ordered In0.125Al0.875N [Cm, #8], selenium incorporated on the nitrogen sublattice, an ordered alloy, on the 2a site with 4 Al neighbours at a mean 1.94 Å; DFT (r2SCAN) (remark: this charge state isn't settled); distance from the Se atom to its nearest neighbour, Al (charge 0) 2.32 Å; displacement of the Se atom from the lattice site (charge 0) 0.14 Å